Within r²SCAN, the (110) face of ZrYN2 (P4/nmm, no. 129) is found to have a surface formation energy of 1.24 J/m^2.
Within r2SCAN+rVV10, the (100) face of Bi2O6C4 (C2/m, no. 12) is found to have a surface formation energy of 0.25 J/m^2.
Within r²SCAN, the (001) face of Sn5Mn8 (Pnma, no. 62) is found to have a surface formation energy of 0.89 J/m^2.
Within r2SCAN+rVV10, the (120) face of ZnCdTe2 (Pna2_1, no. 33) is found to have a surface formation energy of 0.36 J/m^2.
Within r²SCAN, the (001) face of NiTiScSi2 (Pmmn, no. 59) (no spin) is found to have a surface formation energy of 1.96 J/m^2.
Within r²SCAN, the (100) face of Sn16Au4Pd11Os (C2/m, no. 12) is found to have a surface formation energy of 0.92 J/m^2.
The (301) face of WNaO3 (Im-3, no. 204) was studied in r²SCAN, where its surface formation energy equals 1.21 J/m^2.
Within r2SCAN+rVV10, the (102) face of Cd2GeTe4 (P-42m, no. 111) is found to have a surface formation energy of 0.46 J/m^2.